MgCuIn₄ (space group I4/mcm, tetragonal) by rev-vdW-DF2 => near-Fermi-level density of states (DOS, window half-width ≈ 0.4 eV) 0.309 states/eV per atom
ordered TaW₁.₅Mo₁.₅ (space group Pmm2, orthorhombic) by vdW-DF3-opt1 => near-Fermi-level density of states (DOS, window half-width ≈ 0.4 eV) 0.480 states/eV per atom
LiIrPb₂O₆ (space group R3, rhombohedral), substitutional platinum on the lithium site (Pt(Li)), 1 out of 4 by r2SCAN+SOC => near-Fermi-level density of states (DOS, window half-width ≈ 0.4 eV) 0.380 states/eV per atom
permingeatite (Cu₃SbSe₄), substitutional sodium on the antimony site (Na(Sb)), 1 out of 4 by DFT (PBEsol) => near-Fermi-level density of states (DOS, window half-width ≈ 0.4 eV) 0.528 states/eV per atom
NbRu2Al (space group Fm-3m), Li substituting for Nb, 25% Li by TASK => near-Fermi-level density of states (DOS, window half-width ≈ 0.4 eV) 0.551 states/eV per atom
Nb₅Ru (space group C2/m, monoclinic), substitutional scandium on the niobium site (Sc(Nb)) (site 1 of 3), 1 out of 20 by HSE12s => near-Fermi-level density of states (DOS, window half-width ≈ 0.4 eV) 0.746 states/eV per atom
InGa3N2As2 (space group Cmm2) by DFT (r2SCAN) => near-Fermi-level density of states (DOS, window half-width ≈ 0.4 eV) 0.106 states/eV per atom
HfZr4C5 (space group C2/m), neutral C vacancy (site 3 of 3), 30-atom cell by DFT (PBEsol) => near-Fermi-level density of states (DOS, window half-width ≈ 0.4 eV) 0.171 states/eV per atom